{"compound": "amorphous Al2O3 film surface with an areal OH density of 7.2/nm²", "system": "trimethylindium adsorbed on a full inhibitor layer of aniline (bound by aniline + OH* → C6H6N* + H2O; 4.5 per nm²), 10 Pa gas pressure, 1.11 nm² cell", "method": "transition-state theory on ωB97M-V//r2SCAN+rVV10", "remark": "not checked against measurements; one patch of a glass that a learned potential made; the slab has a lower form; with estimated vibrations", "log10(θ) at adsorption-desorption equilibrium for the intact molecule, 250 °C, reactions ignored": -7.9}
{"compound": "amorphous HfO2 with 6.7 OH per nm²", "system": "reaction C2H5S2* + H* → ethanedithiol at a full inhibitor layer of 1,2-ethanedithiol (bound by ethanedithiol + OH* → C2H5S2* + H2O; 3.3 per nm²), 1.19 nm² cell", "method": "transition-state theory on optB88-vdW//r2SCAN+rVV10", "remark": "r2SCAN+rVV10 missed its lab check on layers' densities and losses; one patch of a glass that a learned potential made; the loss may only thin the layer", "log10 of the site-normalised net rate (s⁻¹) at 150 °C, parallel reactions not considered": -1.0, "log10 of the site-normalised net rate (s⁻¹) at 250 °C, parallel reactions not considered": 2.6, "log10 of the site-normalised net rate (s⁻¹) at 350 °C, parallel reactions not considered": 5.1, "log10 of the site-normalised net rate (s⁻¹) at 450 °C, parallel reactions not considered": 6.8}
{"compound": "Pt(111) (clean surface)", "system": "reaction C6H15O3Si* → C6H14O3Si + H* at a full inhibitor layer of trimethoxy(propyl)silane (bound by Si(nPr)(OMe)3 → SiC6H15O3* + ½ H2; 1.8 per nm²), lateral cell area: 1.67 nm²", "method": "transition-state theory on r2SCAN+rVV10", "remark": "this method missed its lab check on layers' densities and losses", "log10 of the desorption rate constant of the gaseous product in s⁻¹ at 250 °C": 4.9}
{"compound": "bare W(110)", "system": "reaction WCl5 → WCl4* + Cl* at a full inhibitor layer of butanethiol (bound by BuSH → C4H9S* + ½ H2; 6.1 per nm²), 1.48 nm² cell", "method": "rev-vdW-DF2//r2SCAN+rVV10", "remark": "not checked against measurements; the inhibitors move aside, over an unknown barrier; the top may be a constrained point on the way into the layer", "ETS relative to the separated reactants [eV]": 2.63}
{"compound": "amorphous SiO2 with 4.1 OH per nm²", "system": "reaction O-[C3H9Si]* + Co(iPr-amd)2 → O-Co(iPr-amd)* + [C3H9Si]iPr-amd (Co(iPr-amd)2 = bis(N,N'-diisopropylacetamidinato)cobalt) at a full inhibitor layer of (dimethylamino)trimethylsilane (bound by SiMe3(NMe2) + H* → SiC3H9* + C2H7N; 2.8 per nm²), less one molecule per cell,, 1.45 nm² cell", "method": "r2SCAN+rVV10", "remark": "an unconfirmed saddle; one patch of a glass that a learned potential made; the slab has a lower form", "atoms-in-molecules (AIM) charge of the reacting O atom at the transition state [e]": -1.62, "atoms-in-molecules (AIM) charge of the reacting Si atom at the transition state [e]": 2.98, "atoms-in-molecules (AIM) charge of the reacting Co atom at the transition state [e]": 1.23, "atoms-in-molecules (AIM) charge of the reacting N atom at the transition state [e]": -1.30}
{"compound": "hydroxylated rutile SnO2(110), with 4.7 terminal OH and 4.7 bridging OH per nm²", "system": "reaction O-[C3H9Si]* + MoO2Cl2 → O-MoO2Cl* + [C3H9Si]Cl at a full inhibitor layer of (dimethylamino)trimethylsilane (bound by SiMe3(NMe2) + H* → SiC3H9* + C2H7N; 2.3 per nm²), lateral cell area: 1.29 nm²", "method": "rev-vdW-DF2//r2SCAN+rVV10", "remark": "not checked against measurements; sensitive to the slab's thickness", "reaction energy with the products still adsorbed, referenced to the separated reactants [eV]": -0.12, "energy of the separated products relative to the separated reactants [eV]": 0.20}
{"compound": "TiN (100), bare", "system": "reaction [C6H6N]* + Ru(EtCp)(NC4H4) → EtCp* + [C6H6N]Ru(NC4H4) (Ru(EtCp)(NC4H4) = (ethylcyclopentadienyl)(pyrrolyl)ruthenium) at a full inhibitor layer of aniline (bound by aniline → C6H6N* + ½ H2; 4.5 per nm²), lateral cell area: 1.78 nm²", "method": "rev-vdW-DF2//r2SCAN+rVV10", "remark": "not checked against measurements; from a constrained structure, not a true saddle; its electronic state is in doubt", "ETS − EIS, with the adsorbed state as initial state (IS) [eV]": 6.81}
{"compound": "Mo(110) (clean surface)", "system": "reaction MoF6 → MoF4* + F* + F* at a full inhibitor layer of butanethiol (bound by BuSH → C4H9S* + ½ H2; 5.9 per nm²), less one molecule per cell,, 10 Pa gas pressure, 1.54 nm² cell", "method": "transition-state theory on optB88-vdW//r2SCAN+rVV10", "remark": "not checked against measurements; from a constrained structure, not a true saddle; the inhibitors move aside, over an unknown barrier; with estimated vibrations", "decadic logarithm of the reverse reaction rate constant, k in s⁻¹, at 400 °C": 6.1, "log10 of the probability of reaction per gas-surface collision at 400 °C": 0.0}
{"compound": "bare Cu(111)", "system": "reaction [C4H9S]* + Hf(OiPr)4 → OiPr* + [C4H9S]Hf(OiPr)3 (Hf(OiPr)4 = tetraisopropoxohafnium) at a full inhibitor layer of butanethiol (bound by BuSH → C4H9S* + ½ H2; 6.1 per nm²), less one molecule per cell,, 1.48 nm² cell, gas at 10 Pa", "method": "transition-state theory on r2SCAN+rVV10", "remark": "not checked against measurements; a higher saddle may lie on the way; a surface atom is drawn up, over an unknown barrier; an inhibitor lifts off the surface, over an unknown barrier; from a constrained structure, not a true saddle; the separated products may be too high; the true top may be higher; with estimated vibrations", "log10 of the site-normalised net rate (s⁻¹) at 150 °C, parallel reactions not considered": -30.0, "log10 of the site-normalised net rate (s⁻¹) at 250 °C, parallel reactions not considered": -24.9, "log10 of the site-normalised net rate (s⁻¹) at 350 °C, parallel reactions not considered": -21.5}
{"compound": "bare Ru(10-10)", "system": "reaction MoCl5 → MoCl4* + Cl* at a full inhibitor layer of aniline (bound by aniline → C6H6N* + ½ H2; 3.3 per nm²), less one molecule per cell,, 0.92 nm² cell", "method": "optB88-vdW//r2SCAN+rVV10", "remark": "not checked against measurements; its electronic state is in doubt; r2SCAN+rVV10's magnetism here may be an artefact; the inhibitors move aside, over an unknown barrier", "reaction energy with the products still adsorbed, referenced to the separated reactants [eV]": -3.11}
{"compound": "amorphous WO3 with 4.1 OH/nm² (native-oxide model for W) after O-H* + MoOF4 → O-MoOF3* + HF", "system": "reaction MoOF3* + H2 → MoHOF2* + HF, 10 Pa gas pressure, 1.46 nm² cell", "method": "transition-state theory on ωB97M-V//r2SCAN+rVV10", "remark": "not checked against measurements; one patch of a glass that a learned potential made; the precursor's own reaction is doubtful", "Arrhenius Ea of the reaction from the adsorbed state at 250 °C [eV]": 1.52, "log k (base 10, k in s⁻¹) for the surface reaction from the adsorbed state at 250 °C": -4.4, "decadic logarithm of the reverse reaction rate constant, k in s⁻¹, at 250 °C": 8.8, "−kB d ln k_des/d(1/T) of the gaseous product at 250 °C [eV]": 0.27, "log10 of the desorption rate constant of the gaseous product in s⁻¹ at 250 °C": 12.6, "log10 of the probability of reaction per gas-surface collision at 250 °C": -17.6}
{"compound": "amorphous InGaZnO4 film surface with an areal OH density of 6.9/nm²", "system": "reaction MoOCl4 → MoOCl3* + Cl*, 10 Pa gas pressure, 1.16 nm² cell", "method": "transition-state theory on optB88-vdW//r2SCAN+rVV10", "remark": "r2SCAN+rVV10 missed its lab check on sticking probabilities; a higher saddle may lie on the way; one patch of a glass that a learned potential made; other bonds change too; the slab has a lower form", "decadic logarithm of the reverse reaction rate constant, k in s⁻¹, at 250 °C": 10.6}
{"compound": "amorphous MoO3 with 4.1 OH per nm² (a model of molybdenum's native oxide) on which MoF6 has reacted with a surface O-H* to give O-MoF5* and HF", "system": "reaction MoF5* + H2 → MoHF4* + HF, 10 Pa gas pressure, 1.46 nm² cell", "method": "transition-state theory on HSE06-D3(BJ)//r2SCAN+rVV10", "remark": "not checked against measurements; from a constrained structure, not a true saddle; one patch of a glass that a learned potential made; the precursor's own reaction is doubtful; with estimated vibrations", "Arrhenius Ea of the reaction from the adsorbed state at 250 °C [eV]": 1.53, "log k (base 10, k in s⁻¹) for the surface reaction from the adsorbed state at 250 °C": -3.3, "log10 of the probability of reaction per gas-surface collision at 250 °C": -15.9}
{"compound": "(2×1)-reconstructed Si(100) with each dimer capped by one NH2 and one H (NH2 groups all on the same side of the row)", "system": "HfCl4 adsorbed, lateral cell area: 1.18 nm²", "method": "r2SCAN+rVV10", "remark": "not checked against measurements", "adsorption energy of the intact molecule, negative when bound [eV]": -1.83}
{"compound": "hydroxylated monoclinic ZrO2(-111) with 4.5 bridging OH nm⁻²", "system": "(1,3-cyclohexadiene)(p-cymene)ruthenium adsorbed, lateral cell area: 1.33 nm²", "method": "r2SCAN+rVV10", "adsorption-induced change in cell dipole moment, positive with the positive end outward [e Å]": 0.42, "adsorption-energy ZPE correction [eV]": 0.04, "harmonic adsorption entropy at 250 °C and 1 bar [J/(mol K)]": -208}
{"compound": "amorphous Si3N4 film surface with NH2 and NH site densities of 4.3 and 4.3 nm⁻², respectively", "system": "reaction N-H* + HfCp(NMe2)3 → N-Hf(NMe2)3* + CpH (HfCp(NMe2)3 = (cyclopentadienyl)tris(dimethylamido)hafnium), lateral cell area: 1.16 nm²", "method": "r2SCAN+rVV10", "remark": "its edge-sharing tetrahedra may be unusually reactive; one patch of a glass that a learned potential made; the slab has a lower form", "Hf–N bond length of the newly formed bond in the product [Å]": 2.13}
{"compound": "Ta(110) (clean surface)", "system": "HfCl4 adsorbed on a full inhibitor layer of aniline (bound by aniline → C6H6N* + ½ H2; 2.4 per nm²), less one molecule per cell,, lateral cell area: 1.23 nm²", "method": "transition-state theory on optB88-vdW//r2SCAN+rVV10", "remark": "not checked against measurements; with estimated vibrations", "Arrhenius activation energy of molecular desorption at 250 °C [eV]": 2.96, "log10 of the molecular desorption rate constant in s⁻¹ at 150 °C": -17.4, "log10 of the molecular desorption rate constant in s⁻¹ at 250 °C": -10.6, "log10 of the molecular desorption rate constant in s⁻¹ at 350 °C": -6.0}
{"compound": "w-CoO(0001) with a bridging OH density of 5.7 × 10¹⁴ cm⁻² (Co native oxide model)", "system": "reaction C4H9S* + H2O → BuSH + OH* at a full inhibitor layer of butanethiol (bound by BuSH + OH* → C4H9S* + H2O; 5.7 per nm²), 10 Pa gas pressure, 1.40 nm² cell", "method": "transition-state theory on HSE06-D3(BJ)//r2SCAN+rVV10", "remark": "r2SCAN+rVV10 missed its lab check on layers' densities and losses; includes a rearrangement of the surface; may be too slow, as its settled product isn't used", "Arrhenius Ea of the reaction from the adsorbed state at 250 °C [eV]": 0.28, "log k (base 10, k in s⁻¹) for the surface reaction from the adsorbed state at 250 °C": 10.2}
{"compound": "bare Ru(0001) versus hydroxylated monoclinic HfO2(-111), with 2.3 terminal OH and 2.3 bridging OH per nm²", "system": "initial uptake of tricarbonyl(2,3-dimethylbutadiene)ruthenium with no inhibitor, precursor at 10 Pa", "method": "transition-state theory on rev-vdW-DF2//r2SCAN+rVV10 (no better than guessing on published processes)", "remark": "this method missed its lab check on sticking probabilities; first steps on ideal surfaces, not a film's selectivity; the limits are for a further step that takes 1 s or no time; this approach missed its lab check on selectivity; uptake on Ru(0001) may be too high", "lower limit of log10 of the uptake rate on Ru(0001) over that on crystalline HfO2 (150 °C)": 7.3, "lower limit of log10 of the uptake rate on Ru(0001) over that on crystalline HfO2 (250 °C)": 7.3, "lower limit of log10 of the uptake rate on Ru(0001) over that on crystalline HfO2 (350 °C)": 7.2, "upper limit of log10 of the uptake rate on Ru(0001) over that on crystalline HfO2 (150 °C)": 13.9, "upper limit of log10 of the uptake rate on Ru(0001) over that on crystalline HfO2 (250 °C)": 13.0, "upper limit of log10 of the uptake rate on Ru(0001) over that on crystalline HfO2 (350 °C)": 11.8}